First-principles data

1. Ba2IrAu (space group P21/m): DFT-r2SCAN electric field gradient V_zz at Ir 7.42 ×10²¹ V/m², EFG asymmetry parameter η at the Ir site 0.15, magnitude of C_Q(Ir) 146 MHz, frequency of the uppermost Ir NQR line 73.4 MHz, electric field gradient V_zz at Au 15.7 ×10²¹ V/m², EFG asymmetry parameter η at the Au site 0.34
2. Al4IrPdSr2 (space group No. 38): DFT-r2SCAN electric field gradient V_zz at Ir 24.8 ×10²¹ V/m², EFG asymmetry parameter η at the Ir site 0.13, magnitude of C_Q(Ir) 489 MHz, frequency of the uppermost Ir NQR line 245 MHz
3. Ir2HfSi (space group Cmcm): DFT-r2SCAN electric field gradient V_zz at Ir 16.1 ×10²¹ V/m², EFG asymmetry parameter η at the Ir site 0.81, magnitude of C_Q(Ir) 317 MHz, frequency of the uppermost Ir NQR line 175 MHz, electric field gradient V_zz at Hf -5.26 ×10²¹ V/m², EFG asymmetry parameter η at the Hf site 0.32
4. SrIrIn3Ga (space group Pmma): DFT-r2SCAN electric field gradient V_zz at Ir -2.99 ×10²¹ V/m², EFG asymmetry parameter η at the Ir site 0.81
5. CuGa4PtY2 (space group No. 38): DFT-r2SCAN electric field gradient V_zz at Pt 13.3 ×10²¹ V/m², EFG asymmetry parameter η at the Pt site 0.40
6. Pd9AuSb2 (space group P4/mmm): DFT-r2SCAN electric field gradient V_zz at Au 1.82 ×10²¹ V/m², EFG asymmetry parameter η at the Au site 0.00, magnitude of C_Q(Au) 24.1 MHz, frequency of the uppermost Au NQR line 12.1 MHz
7. Au2YZn3 (space group No. 191): DFT-r2SCAN electric field gradient V_zz at Au -10.2 ×10²¹ V/m², EFG asymmetry parameter η at the Au site 0.00, magnitude of C_Q(Au) 134 MHz, frequency of the uppermost Au NQR line 67.2 MHz
8. 6H-perovskite Ba3Ir2O9Zr: DFT-r2SCAN electric field gradient V_zz at Ir 42.0 ×10²¹ V/m², EFG asymmetry parameter η at the Ir site 0.00, magnitude of C_Q(Ir) 828 MHz, frequency of the uppermost Ir NQR line 414 MHz